Simulation summary

DFT-r2SCAN predicts that Os-189 Mossbauer data on LuOs2Al10 in Cmcm has an Os isomer shift relative to a ¹⁸⁹Ir source of 0.10 mm/s, an Os Mössbauer quadrupole coupling constant e²qQ of -3.54 mm/s, a zz component of the Os electric-field-gradient tensor in its principal axis system of -4.97 ×10²¹ V/m² and a quadrupole asymmetry parameter for osmium of 0.70.

DFT-r2SCAN gives the 189Os Mössbauer spectrum of RuOsP4 in P2/m an Os isomer shift relative to a ¹⁸⁹Ir source of 0.13 mm/s, an Os Mössbauer quadrupole coupling constant e²qQ of 29.18 mm/s, a zz component of the Os electric-field-gradient tensor in its principal axis system of 41.0 ×10²¹ V/m² and a quadrupole asymmetry parameter for osmium of 0.70.